{"compound": "tetragonal PbCs2GeBr6", "space_group": "P4/mmm", "method": "HSE03", "calculated smallest valence-to-conduction band gap at the same k-point [eV]": 1.547}